Simulation summary

Calculations on Cs₂LaBiTe₄ (P2/m) with vdW-DF-cx (remark: doubtful) yield a conduction-band effective mass of 0.26 m0.